{"formula": "Co2PdNi", "sg": "I-4m2", "case": "(100) surface, 3.6 Å film", "xc": "PBEsol", "surface energy [J/m2]": 2.3}
{"formula": "cubic Co1 Ga3 Sc1", "sg": "No. 221", "case": "v_Co (q = 0) center, 30-atom supercell", "xc": "r2SCAN", "mean outward shift of the defect site's first shell of neighbours [Å]": 0.000, "largest shift of a host atom [Å]": 0.021}
{"formula": "rhombohedral Au1 Ga1 S2 (11-20) surface", "sg": "No. 166", "case": "t_film = 7.2 Å", "xc": "optB86b-vdW", "electron affinity [eV]": 4.3}
{"formula": "CuAl3", "sg": "R-3m", "case": "Sn substituting for Al (site 1 of 4), 1 in 24", "xc": "r2SCAN", "lattice constant a [Å]": 2.813, "lattice constant c [Å]": 52.47, "mean distance from the doped site to its 12 nearest neighbours [Å]": 2.886, "change in volume per atom [%]": 2.214}
{"formula": "Au2InAl3", "sg": "P-4m2", "case": "neutral Au-on-In antisite, 24-atom cell", "xc": "rev-vdW-DF2", "density of states within about 0.4 eV of the Fermi level [states/eV per atom]": 0.318}
{"formula": "trigonal Bi1 La3 S2", "sg": "No. 164", "xc": "PBEsol", "remark": "without LO-TO splitting", "highest zone-center phonon [cm-1]": 248}
{"formula": "rhombohedral Pt1 Te1", "sg": "No. 166", "case": "Sn_Te center, substituted fraction x = 1/14", "xc": "rMS-RPBEl", "remark": "doubtful: it includes the strain energy of another functional's geometry", "substitution energy [eV]": 0.3}
{"formula": "La2RhPtP2", "sg": "P3m1", "case": "neutral La vacancy, 54-atom cell, from the pure elements", "xc": "PBEsol", "formation energy [eV]": 5.0}